Within RPBE, molybdenum diffusion in the Ru lattice (remark: the same calculation in r2SCAN missed its lab check) is found to have an activation energy for diffusion (including any defect formation energy) of 4.90 eV.

Within r2SCAN meta-GGA, grain-boundary diffusion of Mg in the fcc Cu Σ5 (001) twist boundary (remark: this method missed its lab check; may depend on the cell's width) is found to have a total activation energy for diffusion along [310] of 0.84 eV, a total activation energy for diffusion along [-130] of 1.07 eV, an activation energy in the easiest direction minus the bulk value of -0.95 eV and an effective boundary activation energy with segregation, Q_gb + E_seg, minus the bulk activation energy (lowest-Q direction) of -1.42 eV.

Within DFT (PBEsol), indium diffusing along a symmetric Σ3 (112)[1-10] tilt grain boundary in BCC molybdenum (remark: the same calculation in r2SCAN missed its lab check) is found to have a total activation energy for diffusion along [1-10] of 3.79 eV, a total activation energy for diffusion along [11-1] of 3.53 eV, an activation energy in the easiest direction minus the bulk value of -0.41 eV and an effective boundary activation energy with segregation, Q_gb + E_seg, minus the bulk activation energy (lowest-Q direction) of -0.61 eV.

Within RPBE, rhenium diffusion in the Rh lattice (remark: the same calculation in r2SCAN missed its lab check; not relaxed in its magnetic state) is found to have an activation energy for diffusion (including any defect formation energy) of 4.20 eV.